Within GGA-PBEsol, a single copper adatom on copper (100) with tin on a quarter of the top-layer lattice sites (remark: not checked against measurements; the adatom is partly embedded, or the surface buckles under it; the added element's arrangement is assumed) is found to have a surface exchange barrier of 0.359 eV.

a single Co adatom on Mo(110) with Pb in a quarter of its top layer was studied in r2SCAN+rVV10 (remark: not checked against measurements; the adatom is metastable, as it's lower once it enters or rearranges the surface; a lower route may have been missed; the added element's arrangement is assumed), where its surface exchange barrier equals 1.519 eV.